the Boltzmann equation for a metal (r2SCAN, scaled by Ziman's formula, with PBEsol's spin-orbit correction) run on AlBi₂Rh₃ in P6₃/mcm, spin-orbit: if heavy finished: phonon contribution to the resistivity at 77 K from Ziman's formula with the r2SCAN functional and any spin-orbit coupling (SOC) correction = 7.00 μΩ·cm
the Boltzmann equation for a metal (r2SCAN, scaled by Ziman's formula, with PBEsol's spin-orbit correction) run on Au₂Pd₇Sc₃ in Cmmm, spin-orbit: if heavy finished: phonon contribution to the resistivity at 77 K from Ziman's formula with the r2SCAN functional and any spin-orbit coupling (SOC) correction = 0.88 μΩ·cm
the Boltzmann equation for a metal (r2SCAN, scaled by Ziman's formula, with PBEsol's spin-orbit correction) run on BiSb₂Sc₃ in P3̄m1, spin-orbit: if heavy finished: phonon contribution to the resistivity at 77 K from Ziman's formula with the r2SCAN functional and any spin-orbit coupling (SOC) correction = 3.09 μΩ·cm
the Boltzmann equation for a metal (r2SCAN, scaled by Ziman's formula, with PBEsol's spin-orbit correction) run on ordered Hf₀.₅Ti₀.₅B₂ in P6/mmm, spin-orbit: if heavy finished: phonon contribution to the resistivity at 77 K from Ziman's formula with the r2SCAN functional and any spin-orbit coupling (SOC) correction = 0.32 μΩ·cm
the Boltzmann equation for a metal (r2SCAN, scaled by Ziman's formula, with PBEsol's spin-orbit correction) run on BRe₂ in P6₃/mmc, spin-orbit: if heavy finished: phonon contribution to the resistivity at 77 K from Ziman's formula with the r2SCAN functional and any spin-orbit coupling (SOC) correction = 2.44 μΩ·cm
the Boltzmann equation for a metal (r2SCAN, scaled by Ziman's formula, with PBEsol's spin-orbit correction) run on AgAuNa₄ in P4/mcc, spin-orbit: if heavy finished: phonon contribution to the resistivity at 77 K from Ziman's formula with the r2SCAN functional and any spin-orbit coupling (SOC) correction = 1.20 μΩ·cm
the Boltzmann equation for a metal (r2SCAN, scaled by Ziman's formula, with PBEsol's spin-orbit correction) run on Hf4CN3 in Pm-3m, spin-orbit: if heavy finished: phonon contribution to the resistivity at 77 K from Ziman's formula with the r2SCAN functional and any spin-orbit coupling (SOC) correction = 1.84 μΩ·cm
the Boltzmann equation for a metal (r2SCAN, scaled by Ziman's formula, with PBEsol's spin-orbit correction) run on CoNiPtSi₆ in Imm2, spin-orbit: if heavy finished: phonon contribution to the resistivity at 77 K from Ziman's formula with the r2SCAN functional and any spin-orbit coupling (SOC) correction = 1.01 μΩ·cm